Computed values

Calculations on L12 Ni3Fe in Pm-3m (+1.2% biaxial strain in the (001) plane) with r2SCAN meta-GGA yield a magnetic moment of 1.33 μB/atom. When unstrained Ni3Fe (Cu3Au type, Pm-3m) is measured, the saturation moment per atom is 1.2 μB (ordered, approximate).
With LAK, we obtain for MnFeInGa in Pmmm a magnetic moment of 1.51 μB/atom.
Calculations on Mn<sub>2</sub>Fe<sub>2</sub>PdNi in P2/m with DFT-LDA yield a magnetic moment of 0.02 μB/atom.
With AM05, we obtain for Ga<sub>2</sub>FeAsS<sub>3</sub> in Cm (in the Ga<sub>2</sub>AlAsS<sub>3</sub> lattice) a magnetic moment of 0.62 μB/atom.
With DFT-LDA, we obtain for CoPt2Pd2 in I4mm (on the lattice of CoPt2Ni2) a magnetic moment of 0.45 μB/atom.
With HSE06 hybrid DFT, we obtain for Mn7Pd in Im-3m a magnetic moment of 3.78 μB/atom.
Calculations on KGdPo<sub>2</sub> in P6<sub>3</sub>/mmc with SCAN+rVV10 yield a magnetic moment of 1.75 μB/atom.
With HSE06 hybrid DFT, we obtain for L12 Fe<sub>3</sub>Ga in Pm-3m a magnetic moment of 2.05 μB/atom.
Calculations on NaDyS<sub>2</sub> in R-3m ((11-20) plane strained biaxially by -1%) with DFT (PBEsol) yield a magnetic moment of 1.25 μB/atom.
With r2SCAN meta-GGA, we obtain for CoNi<sub>3</sub> in R-3m ((0001) plane strained biaxially by +2.4%) a magnetic moment of 1.01 μB/atom. Experimentally, unstrained Co0.25Ni0.75 (alloy, Fm-3m) has a saturation moment per atom of 0.89 μB.
Calculations on Rh<sub>2</sub>Cu<sub>3</sub> in R-3m with optB88-vdW yield a magnetic moment of 0.33 μB/atom.
Calculations on PtCo2Cu3 in P-6m2 with rSCAN yield a magnetic moment of 0.62 μB/atom.
Calculations on Fe<sub>2</sub>Pd<sub>4</sub>CuPt in Cmmm with AM05 yield a magnetic moment of 0.96 μB/atom.
With rSCAN, we obtain for Co<sub>4</sub>N in Pm-3m (+2% [111] uniaxial strain, lateral dimensions fixed) a magnetic moment of 1.35 μB/atom.
Calculations on MnCoNi<sub>4</sub> in Pmm2 (at p = 5 GPa) with r2SCAN meta-GGA yield a magnetic moment of 1.37 μB/atom.
With HSE06 hybrid DFT, we obtain for MnHfCl6 in R-3 a magnetic moment of 0.62 μB/atom.
Calculations on Mn<sub>3</sub>Pt<sub>2</sub> in P4/mmm (in the Mn<sub>3</sub>Ni<sub>2</sub> lattice) with OFR2 yield a magnetic moment of 1.77 μB/atom.
Calculations on VBr<sub>2</sub> in P-3m1 with DFT-LDA yield a magnetic moment of 1.00 μB/atom.
Calculations on MnNi5P in P4/mmm with HSE06 hybrid DFT yield a magnetic moment of 0.89 μB/atom.
Calculations on Zr2Co2Ag in Immm (+0.75% biaxial strain in the (001) plane) with TM yield a magnetic moment of 0.16 μB/atom.
Calculations on HgMn3S2Te2 in Cm with HISS yield a magnetic moment of 0.00 μB/atom.
With PBEsol+SOC, we obtain for LaCoNiAs<sub>2</sub> in I-4m2 a magnetic moment of 0.12 μB/atom.
Calculations on Mn<sub>4</sub>Pd<sub>3</sub>Pt in P4/mmm with HSE06 hybrid DFT (remark: not the ground state) yield a magnetic moment of 2.36 μB/atom.
With HSE06 hybrid DFT, we obtain for MnIn in P6/mmm (+1% uniaxial strain along [11-20]) a magnetic moment of 2.01 μB/atom.
With vdW-DF2, we obtain for MnGeF<sub>6</sub> in P-1 a magnetic moment of 0.00 μB/atom.
With DFT (PBEsol), we obtain for LaMnSbO<sub>6</sub> in P312 ((10-10) plane strained biaxially by -1%) a magnetic moment of 0.33 μB/atom.
With DFT (PBEsol), we obtain for Al<sub>6</sub>MoWCo<sub>4</sub> in I4/mmm (in the Ti<sub>6</sub>MoWCo<sub>4</sub> lattice) a magnetic moment of 0.17 μB/atom.
Calculations on AlNi<sub>3</sub>Pt<sub>4</sub> in I4/mmm with DFT (PBEsol) yield a magnetic moment of 0.28 μB/atom.
Calculations on TiCuZn in P4mm (in the TiRhZn lattice) with HISS yield a magnetic moment of 0.45 μB/atom.
With vdW-DF-cx, we obtain for SrRhF<sub>6</sub> in R-3 a magnetic moment of 0.12 μB/atom.
With optB88-vdW, we obtain for BaMn<sub>2</sub>Bi<sub>2</sub> in I4/mmm (at p = 2 GPa) a magnetic moment of 0.00 μB/atom.
With vdW-DF-cx, we obtain for La6IrO12 in R-3 (+2.4% uniaxial strain along [0001]) a magnetic moment of 0.16 μB/atom.